Calculated properties

According to PBEsol + Kubo-Greenwood, antisite disorder in Ni3Al (space group Pm-3m) (long-range order parameter 0.90, where 1 is ordered and 0 random, begun with parallel moments, atoms at rest, averaged over directions) (remark: not checked against measurements; spin-orbit coupling, which is left out, would probably raise it; functionals differ widely on it; any ferromagnetism of this host is weak, and may not be real) has a spin-up residual resistivity (spin parallel to the initial moments) of 79 uOhm cm and a spin-resolved residual resistivity for spin opposite to the starting magnetization of 130 uOhm cm. At the PBEsol + Kubo-Greenwood level, randomly distributed Cr_Mo substitutional defects in Mo (space group Im$\bar{3}$m, no. 229) (c = 25.0/100 per lattice site, FM starting guess, static ions, averaged over current directions) (remark: functionals differ widely on it; from only two cells) shows a spin-up residual resistivity (spin parallel to the initial moments) of 7.1 uOhm cm and a spin-resolved residual resistivity for spin opposite to the starting magnetization of 7.0 uOhm cm.